Simulation summary

- VB₂O₄ (space group C2/c, monoclinic): r²SCAN+U density 4.04 g/cm^3, signed distance to the hull of all other phases (positive above) -21 meV/atom
- ordered ZnTe₀.₅Se₀.₅ (space group P4̄m2, tetragonal), gap: G0W0, wavelength: 480, thickness: 500: an independent-particle absorption spectrum (r²SCAN, shifted to G0W0's gap) calculated absorption onset relative to the band gap 0.06 eV, refractive index n (λ = 480 nm) 2.88, Δn at 480 nm 0.057
- Mo₂MnIr₉ (space group R3̄m, rhombohedral): r²SCAN+rVV10 maximum local magnetic moment 3.54 μB, saturation magnetisation μ_0M_s 0.22 T, abs(P(E_F)) 29 %, energy of the lowest non-ferromagnetic order relative to the ferromagnetic state 5 meV per magnetic atom
- bismuth phosphate (space group Pnma, orthorhombic): HSE06 hybrid DFT calculated energy gap 5.08 eV; vs experiment: BiPO4 (phase not stated): band gap = 4.2 eV (approximate value)
- cobalt(II) oxide (space group Fm3̄m, cubic): r²SCAN+U density 6.43 g/cm^3, signed distance to the hull of all other phases (positive above) 8 meV/atom; vs experiment: CoO (cubic, Fm-3m): density = 6.45 g/cm³ (298 K)
- Bi₂Ni₂S₅ (space group P2₁/m, monoclinic): r²SCAN+rVV10 density 6.33 g/cm^3, signed distance to the hull of all other phases (positive above) 82 meV/atom, atomization energy per atom 3.76 eV/atom, DOS at E_F 0.06 per eV per atom
- wurtzite beryllium telluride: r2SCAN meta-GGA volume per atom 22.6 Å^3/atom
- sederholmite (nickel selenide): r²SCAN+rVV10 density 7.19 g/cm^3, atomization energy per atom 4.17 eV/atom; vs experiment: density = 7.2 g/cm³ (hexagonal, 298 K); NiSe (phase not stated): cohesive energy = 728 kJ/mol (heats of formation)
- Co2VAl (space group Fm-3m): r2SCAN meta-GGA shear modulus of elasticity 122 GPa, E-modulus 306 GPa
- HgCdGeSiP4 (space group I-4): r²SCAN+rVV10 compression modulus 82 GPa
- KH2PO4 (space group Fdd2): HSE06 hybrid DFT calculated energy gap 7.42 eV; vs experiment: KH2PO4 (I-42d): band gap = 6.95 eV (298 K)
- HfTa2W2B4C3 (space group P-6m2): DFT (PBEsol) total magnetic moment per atom 0.00 μ_B/atom
- MnSn(PO₄)₂ (space group P2₁/m, monoclinic): r²SCAN+U maximum local magnetic moment 4.17 μB, saturation magnetisation μ_0M_s 0.00 T, energy of the lowest non-ferromagnetic order relative to the ferromagnetic state -3 meV per magnetic atom
- Fe5N (space group Pbam): r2SCAN meta-GGA total magnetic moment per atom 2.26 μ_B/atom
- YAuRu2O6 (space group P-3): r2SCAN meta-GGA volume per atom 12.9 Å^3/atom
- Cu₂SiO₃ (space group C2, monoclinic): r2SCAN meta-GGA total magnetic moment per atom 0.00 μ_B/atom
- Ta₇Bi (space group F4₁32, cubic), spin polarization neglected: r2SCAN meta-GGA E_form 0.03 eV/atom
- HgGe₂Bi₂ (space group C2/m, monoclinic): r²SCAN+rVV10 E_form 0.05 eV/atom
- LiFeSe₂ (space group P4₂/mcm, tetragonal): r²SCAN+rVV10 volume per atom 22.5 Å^3/atom
- CaIrO3-type Al2O3 (space group Cmcm): HSE06 hybrid DFT calculated smallest valence-to-conduction band separation at the same k-point 6.49 eV; vs experiment: Al2O3 (hR10, R-3c): band gap = 8.7 eV (ceramic, >99% purity)
- CuRuO₅ (space group Cmcm, orthorhombic): r²SCAN+rVV10 maximum local magnetic moment 0.36 μB, saturation magnetisation μ_0M_s 0.00 T, energy of the lowest non-ferromagnetic order relative to the ferromagnetic state -30 meV per magnetic atom
- Be₂B₂O₅ (space group C2, monoclinic): r2SCAN meta-GGA volume per atom 7.0 Å^3/atom
- MoPO4 (space group Pnma): r2SCAN meta-GGA total magnetic moment per atom 0.00 μ_B/atom
- Ba₂HfIrO₆ (space group P6₃/mmc, hexagonal): r2SCAN meta-GGA volume per atom 14.1 Å^3/atom